Simulation summary

| Compound | Symmetry | Case | experiment | Theory | Remark | Result |
|---|---|---|---|---|---|---|
| gas-phase reaction Si(OMe)3(acac) → Si(OMe)3 + acac | - | acac: acetylacetonato | - | ωB97M(2)//PBE0-D3(BJ) | not checked against measurements | bond dissociation enthalpy, ΔH_298 434.3 kJ/mol |
| gas-phase ion-pair dissociation e⁻ + AlH3 → AlH2⁺ + H⁻ + e⁻ | - | - | - | ωB97M-V//ωB97X-D3(BJ) | not checked against measurements | thermodynamic energy threshold E_thr at 0 K 9.85 eV |
| amorphous indium gallium zinc oxide with an atomic ratio of In:Ga:Zn = 2:1:1 | - | In atom (neighbours O at 2.08, 2.14, 2.19, 2.19, 2.22 and 2.38 Å; nearest metal Zn at 3.18 Å), undefected host, quenched structure no. 1 | - | r2SCAN ΔSCF | not checked against measurements; a learned potential made the glass | In 3d core-level shift (CLS) from the mean In binding energy in the pristine film -0.25 eV |
| rutile germanium dioxide | P4_2/mnm, No. 136 | V_Ge-mediated Ti_Ge diffusion, path: the lowest for long-range travel along one line, charge -4 | - | GGA-PBEsol | a rival form or path lies close; not checked against measurements | activation volume for migration (positive when the barrier increases with pressure) 2.7 Å^3; rate of change of the diffusion barrier with equibiaxial tensile strain in the (001) plane -33 meV/%; min. dE_m/dε over orientations (uniaxial stress ∥ [100], tensile ε > 0) -120 meV/%; highest change in migration barrier per unit tensile strain over all orientations, uniaxial stress along [100] 103 meV/% |
| RhCp(CO)2 adsorbed on Rh(111) precovered with 5.7 CO per nm² | - | 1.57 nm² cell | - | r2SCAN+rVV10//rev-vdW-DF2 | the same calculation in rev-vdW-DF2 missed its lab check on clean surfaces; the slab's lower magnetic state isn't used | surface binding energy of the adsorbate, E_b (negative if bound) -3.92 eV |
| zirconia (ZrO2) | Pca2_1, No. 29 | nitrogen substitutional on oxygen (N_O), substitutional site 4a, first coordination shell 3 × Zr and 1 × O, average site-to-neighbour distance 2.23 Å | - | r²SCAN | - | m_loc(N), q = +4, PAW-sphere projection 0.38 μB; m_loc(N), q = +2, PAW-sphere projection 0.52 μB; m_loc(N), q = 0, PAW-sphere projection 0.54 μB |
| the reaction Ta(NH)Cl4* + H* → Ta(NH)Cl3* + HCl* on N-terminated ε-TaN(10-11) | - | - | - | harmonic transition-state theory on rev-vdW-DF2 | this method missed its lab check on barriers; a bond is so stretched that an adsorbate may be little more than its pieces; the barrier may be far too high, as the path may not begin at the reactant's lowest pose; only an estimate, as no saddle converged; a reactant or product has no intact minimum | log10 of the forward rate constant in site⁻¹ s⁻¹ at 200 °C and unit coverages -12.3; log10 of the forward rate constant in site⁻¹ s⁻¹ at 300 °C and unit coverages -7.9; log10 of the forward rate constant in site⁻¹ s⁻¹ at 400 °C and unit coverages -4.8 |
| clean Mo(110) surface | - | intact adsorbed MoCl5, surface coverage 0.89 nm⁻² | - | r2SCAN on r2SCAN+rVV10 geometries | may be in another magnetic state; at best metastable, as a reacted form is lower | surface work function in the presence of the adsorbate 5.51 eV |
| clean Ru(0001) surface | - | reaction MoCl5 → MoCl4* + Cl* at a full inhibitor layer of pyridine (bound by pyridine → pyridine*; 2.5 per nm²), cell footprint 1.57 nm² | - | rev-vdW-DF2//r2SCAN+rVV10 | not checked against measurements; includes a rearrangement of the surface; the inhibitors move aside, over an unknown barrier | E_TS relative to the separated reactants -3.63 eV; ΔE‡ shift of the TS level by the inhibitor (inhibited − uninhibited, best site on each) 1.45 eV; E(adsorbed products) − E(separated reactants) -3.91 eV |
| an isolated pair of neutral H and Ca atoms | - | lowest electronic state found, classical scattering by the repulsive part of the potential, H striking Ca at rest, by laboratory energy | - | scalar-relativistic r2SCAN | not checked against measurements | nuclear stopping cross-section S_n(E) at E = 103 eV 4.08 eV Å²; nuclear stopping cross-section S_n(E) at E = 308 eV 5.17 eV Å²; nuclear stopping cross-section S_n(E) at E = 1025 eV 5.01 eV Å²; nuclear stopping cross-section S_n(E) at E = 3075 eV 3.93 eV Å² |
| the gas-phase ion-pair formation e⁻ + Zr(CF3)Cl3 → ZrCl3⁺ + CF3⁻ + e⁻ | - | - | - | B2GP-PLYP-D3(BJ)//ωB97X-D3(BJ) | not checked against measurements | thermodynamic energy threshold E_thr at 0 K 8.96 eV |
| tantalum (Ta) | Im-3m, No. 229 | (310) slab, stepped surface with (110) terraces, unreconstructed | Ta (bcc (A2), Im-3m): work function = 4.25 eV (thermionic emission) | LDA on rescaled PBEsol geometries | not checked against measurements | work function φ 4.1 eV |
| a free-standing (100) film of 8 cation layers cut from tetragonal (P42/nmc) HfO2 | - | indexed on a 3.6 × 3.6 × 5.2 Å cell, with 4 H2O taken up on each face per 37 Å² cell | - | one-shot HSE06 on r2SCAN+rVV10 orbitals and geometries | the same calculation in r2SCAN+rVV10 missed its lab check; it may have no barrier to the lower form; only metastable | surface energy per unit area (mean of both faces, relative to the crystal and free H2O at 0 K) -0.4 J m-2 |
| amorphous indium zinc oxide with an atomic In:Zn ratio of 1:3 | - | Zn atom (bonded to 4 O; 2.35 Å from the defect) at interstitial H (charge -1; as a hydroxyl; nearest metals Zn at 2.2 Å, Zn at 2.4 Å, Zn at 2.4 Å, Zn at 2.4 Å and Zn at 2.4 Å) | - | LAK on r2SCAN geometries | such values missed their lab check; a learned potential made the glass; it may ionize in a larger cell; metals trap two of the electrons, and in HSE06 such forms are almost never as stable as charge +1 | ⁶⁷Zn quadrupolar coupling constant C_Q 28.1 MHz |
| beta-silicon nitride | - | arsenic substitutional on nitrogen (As_N), N site in a shell of 3 Si, mean radius 1.74 Å, charge states -1 and -2 with net moments of 1 μB and 0 μB respectively, the -2 state being metastable | - | HSE | one charge is never the lowest (negative U) | mass-weighted displacement ΔQ between charge states -1 and -2 2.71 amu^½ Å; peak atomic displacement for the -1/-2 charge-state pair 0.26 Å |
| aqueous reaction between HF and Ge(OH)3-H that breaks the Ge–H bond | - | plus 3 explicit H2O, etchant conc. 1 M, proceeding associatively | - | LC-ωPBE-D3(BJ)/SMD//B3LYP-D4 | this method missed its lab check; ωB97M-V's barriers for Ge and SiGe are far above those from measured etch rates | Gibbs free energy of activation ΔG‡ at 25 °C for the greatest climb from the reactants or any previously reached minimum 127.2 kJ/mol; log10 of the Eyring rate constant per bond (s⁻¹) at 25 °C and 1 M etchant -9.5 |